Task: estimate the transition-state theory with Eckart tunneling on CCSD(T)//ωB97X-D3(BJ) result for the gas-phase silylation SiH2Cl2 + SiH2Cl2 → SiH2ClSiHCl2 + HCl (remark: not checked against measurements).
Answer: log10 of the high-pressure-limit rate constant (cm³ molecule⁻¹ s⁻¹) at 100 °C -50.1, log10 of the high-pressure-limit rate constant (cm³ molecule⁻¹ s⁻¹) at 200 °C -42.5, log10 of the high-pressure-limit rate constant (cm³ molecule⁻¹ s⁻¹) at 300 °C -37.5 and log10 of the high-pressure-limit rate constant (cm³ molecule⁻¹ s⁻¹) at 400 °C -34.0